[PET-MAD-S 1.6 (machine-learned potential)] Zn2SnSiAs4 in I-42m (remark: without LO-TO splitting): maximum zone-center phonon frequency (no LO-TO splitting) = 388 cm^-1
[PBEsol] PbRb2Br2I2 in I4/mmm (remark: without LO-TO splitting): maximum zone-center phonon frequency (no LO-TO splitting) = 123 cm^-1